Computed values

SOGGA run on Ru3Rh (Imm2) finished: density of states N(E) averaged over approximately EF ± 0.2 eV = 0.891 states/eV per atom, average Fermi velocity = 5.139 10⁵ m/s
DFT (PBEsol) run on BaTaRhO6 (P312) finished: maximum site-projected spin moment = 0.937 μ_B
HSE06 hybrid DFT run on Ti3NTe (Cmcm), neutral vacant titanium site (site 1 of 2), 30-atom cell, from the pure elements (remark: doubtful: it includes the strain energy of another functional's geometry) finished: defect formation enthalpy ΔHf = 2.21 eV
DFT (PBEsol) run on CuBi3O6 (P2/m), (110) surface, 6.3 Å film finished: electron affinity χ = 4.54 eV
HSE06 hybrid DFT run on ZrTi3Pd4In2Sb2 (C2) finished: lattice parameter a = 8.755 Å, unit-cell edge length b = 12.45 Å, unit-cell parameter c = 6.183 Å, crystal density = 7.889 g/cm^3, average nearest-neighbor distance = 2.663 Å, mean separation ⟨d⟩ between zirconium and its 10 closest neighbors = 2.952 Å
LAK run on In4Al4Se7S (Pm) (remark: doubtful: it includes the strain energy of another functional's geometry) finished: InAlS2–InAlSe2 mixing energy (Pnma endmembers as reference) = -0.138 meV/atom
r2SCAN meta-GGA run on VSb3Se8 (R-3m), sheet, 1 layer (remark: doubtful: it includes the strain energy of another functional's geometry) finished: E_f = -0.36 eV atom⁻¹
r2SCAN+D3(BJ) run on InGa5Se2S4 (Cm), chlorine substituting for selenium (site 2 of 2), 1 in 6 finished: substitutional energy = 1.16 eV